Calculated properties

## monoclinic K₃Bi₂ intermetallic [C2/c]
PBEsol results
d_avg (K site to first-shell neighbours): 3.828 angstrom